DFT results

## Zn5S3SeTe in Imm2
LDA results
electron effective mass m*: 0.12 m_0

## GaAl2P2As in Cm
PBEsol results
remark: doubtful
electron effective mass m*: 0.33 m_0

## ordered Hf0.25Zr0.75O2 in #1
PBE results
electron effective mass m*: 1.96 m_0

## Sn3S2Se4 in Cm
LDA results
electron effective mass m*: 0.28 m_0

## Sc6AlGa3N10 in #38
PBE results
electron effective mass m*: 0.26 m_0

## Mg2AlTaO6 in Fm-3m
PBE results
electron effective mass m*: 0.30 m_0

## WMoS2Te2 in #8
r2SCAN+D3(BJ) results
electron effective mass m*: 0.56 m_0

## ScInAl2N4 in #10
LDA results
remark: doubtful
electron effective mass m*: 0.54 m_0

## HfSiO4 in Fmmm
r2SCAN results
electron effective mass m*: 0.76 m_0

## In3Al2PAs4 in #8
PBE results
electron effective mass m*: 0.04 m_0

## ScGaBiAlO6 in #146
PBEsol results
electron effective mass m*: 0.74 m_0

## La3BiSc2Al2O12 in #81
PBEsol results
electron effective mass m*: 0.65 m_0

## Zr2SnGeO8 in #121
PBE results
electron effective mass m*: 0.42 m_0

## CuGaSeTe in #9
PBE results
remark: doubtful: the gap is so narrow that the bands may be inverted
electron effective mass m*: 0.03 m_0

## Ge8S4TeSe3 in Cm
GLLB-SC results
electron effective mass m*: 0.31 m_0

## Sb2S3 in R-3m, sheet, 2 layers
LDA results
electron effective mass m*: 0.14 m_0

## Mo4SSe7 in Cm
r2SCAN+rVV10 results
electron effective mass m*: 0.63 m_0

## SnSi2Ge3 in #119
LDA results
remark: doubtful: the gap is so narrow that the bands may be inverted
electron effective mass m*: 0.11 m_0

## HfSSe in P3m1
PBE+D3(BJ) results
electron effective mass m*: 0.50 m_0

## BaSrHfTiO6 in #216
PBE results
electron effective mass m*: 0.67 m_0

## Ge4S2TeSe in #6
r2SCAN+rVV10 results
electron effective mass m*: 0.35 m_0

## YIn2AlO6 in #146
PBE results
electron effective mass m*: 0.31 m_0

## Al4Sb3As in P-43m
PBE results
electron effective mass m*: 0.17 m_0

## ordered Cs0.5K0.5F in #123
r2SCAN results
electron effective mass m*: 0.49 m_0

## CsKMg2F6 in #225
mBJ results
electron effective mass m*: 0.55 m_0

## In2ScGa3N6 in Cm
PBEsol results
electron effective mass m*: 0.16 m_0

## Sc2Ga3AlN6 in #8
AM05 results
electron effective mass m*: 0.24 m_0

## ZnCd7Te8 in P3m1
PBEsol results
electron effective mass m*: 0.06 m_0

## YNbO4 in #13
PBEsol results
electron effective mass m*: 1.80 m_0

## AlIn2Ga9N12 in #8
PBEsol results
electron effective mass m*: 0.15 m_0

## Hf3ZrS5Se3 in #6, two-dimensional crystal, 1 layer
PBE+D3(BJ) results
electron effective mass m*: 0.34 m_0

## ZrSn3C4 in #215
GLLB-SC results
electron effective mass m*: 0.42 m_0